formula  space group  case  theory  remark  result
rhombohedral La2NH  R-3m, No. 166  -  DFT (r2SCAN)  -  calculated density 6.58 g/cm^3; formation energy ΔEcp relative to the most competing phases 20 meV atom⁻¹; cohesive energy Ec 4.79 eV per atom; density of states at the Fermi level 0.45 per eV per atom
triclinic NbMoO4Cl3  P1, No. 1  -  hybrid DFT (HSE06)  -  calculated minimum vertical gap between the valence and conduction bands 3.31 eV
Ni7Sb2As6  P-3m1  -  DFT (r2SCAN)  -  magnetic moment per atom 0.00 μB per atom
tetragonal CuAlHfSe4  I-4, No. 82  -  r2SCAN+rVV10  -  cell volume per atom 24.6 Å³/atom
orthorhombic Ti2Nb2CuZn (001) surface  Pmma, No. 51  -  RPBE  -  RPBE ΔE_ads(*H) -0.46 eV; RPBE-calculated adsorption energy E_ads for CH3 1.06 eV; H adsorption energy minus CH3 adsorption energy (RPBE) -1.52 eV
trigonal MoAlSi  P3_212, No. 153  -  DFT (r2SCAN)  -  cell volume per atom 14.2 Å³/atom
hexagonal LaAuSn  P6_3mc, No. 186  -  DFT (r2SCAN)  -  magnetic moment per atom 0.00 μB per atom
Mn5Si3-type V5Si3  -  -  DFT (r2SCAN)  -  largest site-resolved magnetic moment 1.06 μB; saturation magnetization 0.40 T
orthorhombic LaPd2Al  Pnma, No. 62  -  DFT (r2SCAN)  -  formation energy -0.91 eV per atom
Si: silicon with 2 B added and 4 Si removed, in charge state −1, structure 46979a  -  -  Ours   (PBEsol)  -  ΔE vs. initial structure -0.25 eV
CsBe2F5  P4132  -  DFT (r2SCAN)  -  shear elastic modulus 10 GPa; elastic modulus (E) 27 GPa
Cs2LiTbCl6  Fm-3m  -  hybrid DFT (HSE06)  4f levels left out  calculated band gap Eg 6.37 eV
TiMoRu2As2  P21/m  (010) surface  RPBE  on (010), nearest to Ti  RPBE energy barrier for dissociative chemisorption of N2(g) 0.06 eV
tetragonal BaSiAs2  I-4m2, No. 119  -  hybrid DFT (HSE06)  -  calculated band gap Eg 0.38 eV
Ac2Pt  Pnma  -  DFT (r2SCAN)  -  calculated density 10.91 g/cm^3; formation energy ΔEcp relative to the most competing phases 80 meV atom⁻¹; cohesive energy Ec 5.06 eV per atom; density of states at the Fermi level 1.01 per eV per atom
Mg3Ti2O5  I4/mmm  -  DFT (r2SCAN)  -  formation energy -2.81 eV per atom
ZnRh2O4  Fd-3m  -  DFT (r2SCAN)  -  magnetic moment per atom 0.00 μB per atom
PbGeO3  R-3  -  DFT (r2SCAN)  -  largest principal effective mass of holes 1.42 mₑ; VB1–VB2 splitting at the VBM 0.93 eV; smallest splitting between the lowest and next conduction bands near the conduction band minimum 0.79 eV; minimum splitting between the top two valence bands near the VBM 0.75 eV; absolute CBM offset between spin channels 0.00 eV; depth of the highest opposite-spin valence state below the valence band maximum 0.00 eV
trigonal LiCrS2  P-3m1, No. 164  -  r2SCAN+rVV10  -  formation energy -1.31 eV per atom
monoclinic CuZr3PS4  P2/m, No. 10  -  DFT (r2SCAN)  -  calculated density 4.60 g/cm^3; formation energy ΔEcp relative to the most competing phases 58 meV atom⁻¹; cohesive energy Ec 5.51 eV per atom; density of states at the Fermi level 0.44 per eV per atom
monoclinic LiBa2Pt2  C2/c, No. 15  -  DFT (r2SCAN)  -  calculated band gap Eg 0.00 eV
Heusler Ni2ZrGa (110) surface  Fm-3m, No. 225  ISPIN = 1  DFT (PBE)  -  γ_surf 1.53 J/m²
Li3LaP2  P-3m1  -  DFT (r2SCAN)  -  calculated minimum vertical gap between the valence and conduction bands 1.22 eV
rhombohedral Ba2PI  R-3m, No. 166  -  hybrid DFT (HSE06)  -  calculated band gap Eg 1.92 eV